DFT results

Crystal & Functional & Remark & Result \\
\hline
bond scission of adsorbed CH3CH2CHCH2 that gives CH3CHCHCH2* and H* on ruthenium (0001) & harmonic transition-state theory on rev-vdW-DF2 & this method missed its lab check on barriers & log10 k_fwd (s⁻¹) at 200 °C 10.1; log10 k_fwd (s⁻¹) at 300 °C 10.7; log10 k_fwd (s⁻¹) at 400 °C 11.1; log10 of the reverse reaction rate per site in s⁻¹ at unit coverages and 300 °C 6.4; common logarithm of the reaction probability per molecule striking the surface from the gas at 300 °C 0.0 \\
CH3N(CH)CH* → CH3NCH* + CH* on Mo(110) & harmonic transition-state theory on rev-vdW-DF2 & this method missed its lab check on barriers & log10 k_fwd (s⁻¹) at 200 °C 7.1; log10 k_fwd (s⁻¹) at 300 °C 8.3; log10 k_fwd (s⁻¹) at 400 °C 9.1; log10 of the reverse reaction rate per site in s⁻¹ at unit coverages and 300 °C -6.8 \\